Q: What does r2SCAN give for Y3ZrO (Pm-3m)?
A: The site magnetic moment (max.) is 1.22 Bohr magnetons, the spontaneous magnetization is 0.00 T, the magnitude of the spin polarization at the Fermi level is 0.00 % and the min(E_non-FM) − EFM is -121 meV per magnetic atom.

Q: What does r2SCAN+U give for orthorhombic MoAlO4 (Cmmm)?
A: The site magnetic moment (max.) is 0.52 Bohr magnetons, the spontaneous magnetization is 0.00 T and the min(E_non-FM) − EFM is -46 meV per magnetic atom.

Task: estimate the r2SCAN result for triclinic CoMn8Sr8Na7H48 (P1) (remark: the magnetic order is undecided).
Answer: site magnetic moment (max.) 1.75 Bohr magnetons, spontaneous magnetization 0.26 T and min(E_non-FM) − EFM 0.0 meV per magnetic atom

Q: What does r2SCAN give for tetragonal ZrNdSb (I4/mmm) (remark: 4f moments left out; the magnetic order is undecided)?
A: The site magnetic moment (max.) is 0.22 Bohr magnetons, the spontaneous magnetization is 0.06 T, the magnitude of the spin polarization at the Fermi level is 23 % and the min(E_non-FM) − EFM is 0.0 meV per magnetic atom.